1. bare Cu(111), C atom (in C5O5W; bonded to O and W, and to Cu of the surface; one of 2 alike) of the adsorbed product of the step W(CO)6 → W(CO)5* + CO*, coverage 1.14 per nm²: r2SCAN+rVV10 (remark: the product may have lower forms) r(C-O) 1.15 Å, r(C-W) 2.06 Å, C(adsorbate)-Cu(surface) bond distance 2.45 Å, height along the surface normal, measured from the adsorbate-free slab's topmost heavy atom 2.6 Å
2. clean (110)-oriented RuAl surface, C atom (bonded to O and 2 C) of intact adsorbed phenol, coverage 1.00 per nm²: r2SCAN+rVV10 r(C-O) 1.37 Å, shortest C-C bond distance 1.39 Å, C-C bond length (max) 1.44 Å, height along the surface normal, measured from the adsorbate-free slab's topmost heavy atom 2.3 Å
3. clean (110) surface of tungsten, C atom (in C8H10O2Ru; bonded to O and Ru, and to 3 W of the surface; one of 2 alike) of the adsorbed product of the step Ru(dmbd)(CO)3 → Ru(dmbd)(CO)2* + CO* (dmbd = 2,3-dimethylbutadiene), coverage 0.88 per nm²: r2SCAN+rVV10 (remark: the product may have lower forms) r(C-O) 1.38 Å, r(C-Ru) 2.11 Å, d_min(C_ads–W_surf) 2.07 Å, distance from C to the farthest surface W atom bonded to it 2.33 Å, height along the surface normal, measured from the adsorbate-free slab's topmost heavy atom 1.4 Å